{"formula": "cerium-doped tetragonal-phase Hf0.5Zr0.5O2 (P42/nmc), doping level 6.25% of cation sites", "case": "coherent with the (111) plane of the polar phase at -1% biaxial strain, in its own most stable orientation, one SQS supercell (Hf15Zr15Ce2O64)", "xc": "r²SCAN", "remark": "not checked against measurements", "shortest edge length of the pseudo-cubic unit cell [angstrom]": 5.088, "median of the three pseudocubic lattice parameters [angstrom]": 5.095, "largest pseudocubic lattice parameter [angstrom]": 5.241}